Computed values

| Compound | Space group | Case | Method | Remark | Result | measured |
|---|---|---|---|---|---|---|
| vanadium diselenide | R3m, #160 | under 1 GPa | HSE06+D3(BJ) | - | volume 18.4 Å³ per atom | - |
| Cd3HgTe4 | R3m | - | DFT-PBEsol | - | lowest Γ-point phonon frequency excluding acoustic modes (imaginary reported as negative) 19.97 cm^-1 | - |
| PbSe2Ta | P-6m2, #187 | - | MS-PBEl | - | electronic DOS in a window of about ±0.4 eV centered on the Fermi energy 0.409 states/eV per atom | - |
| In2MoO8Sb | Cmmm, #65 | - | DFT (r2SCAN) | not the ground state | electron effective mass m* 0.70 m₀ | - |
| AlNbPt2 | P4/mmm, #123 | - | hybrid DFT (HSE06) | - | lowest Γ-point phonon frequency excluding acoustic modes (imaginary reported as negative) 85.45 cm^-1 | - |
| LiO2Sr | P4/mmm, #123 | constrained to the SrAgO2 lattice | HSEsol+SOC | - | calculated bandgap 0.00 eV | - |
| HgTlAs3O6 | R3 | - | vdW-DF | - | electron effective mass m* 0.97 m₀ | - |
| Cu2LiSi | Fm-3m, #225 | under 5 GPa | DFT-PBEsol | - | calculated bandgap 0.00 eV | - |
| AuIr4PdZn6 | I4/mmm, #139 | +2% [001] uniaxial strain, lateral dimensions fixed | PET-MAD-S 1.6 (machine-learned potential) | - | lowest Γ-point phonon frequency excluding acoustic modes (imaginary reported as negative) 50.97 cm^-1 | - |
| Co2NiAl | P4/mmm | at 12 GPa | DFT-PBEsol | - | electronic DOS in a window of about ±0.2 eV centered on the Fermi energy 1.207 states/eV per atom; average band velocity magnitude at E_F 1.936 10⁵ m/s; spin polarisation of the electronic states near the Fermi level -63.53 %; maximum atom-resolved spin moment 1.227 Bohr magnetons | - |
| AlBaCuSi2 | I-4m2, #119 | +1.6% [001] uniaxial strain, lateral dimensions fixed | hybrid DFT (HSE06) | - | calculated bandgap 0.00 eV | - |
| YAu4Ag2 | I4/mmm | - | DFT (LDA) | - | E_form -0.39 eV/atom | - |
| strontium hexafluorogermanate | R-3, #148 | - | DFT-PBEsol | doubtful | harmonic average of the effective mass of holes over crystal directions 8.302 m₀ | - |
| monoclinic NiTi | - | +2% [100] uniaxial strain, lateral dimensions fixed | hybrid DFT (HSE06) | without LO-TO splitting | highest phonon wavenumber at q = 0 (without LO–TO splitting) 252 cm^-1 | - |
| magnesium metasilicate post-perovskite | - | +2% uniaxial strain parallel to [010] | DFT-PBEsol | - | lowest Γ-point phonon frequency excluding acoustic modes (imaginary reported as negative) 191.9 cm^-1; orientation-averaged phonon thermal conductivity at room temperature 14.53 W/m·K; lattice thermal conductivity (κ_xx + κ_yy + κ_zz)/3 at room temperature with one isotope per element 14.73 W/m·K | unstrained MgSiO3 (enstatite, Pbca): thermal conductivity 4.5 W/(m K) (298 K, average of literature measurements, mostly 20-35 C) |
| AuS2I | C2221 | - | r2SCAN+D4 | doubtful | ε_s 10.8 | - |